First-principles data

According to VASP (PBEsol, Makov-Payne), four-coordinate N with Nb and Si neighbors in HfO2 (Δμ(O) = −3 eV) (remark: Fermi level 2 eV below the conduction edge) has an energy of formation of 1.36 eV.